Calculated properties

Calculations on YGaAl2N4 [P3m1] with PET-MAD-S 1.6 (machine-learned potential) yield a lowest optical phonon at the zone centre (negative if imaginary) of 63.82 cm⁻¹.
With DFT-r2SCAN, we obtain for 211 MAX phase Zr2AlC a density of states within about 0.2 eV of the Fermi level of 0.296 states/eV per atom.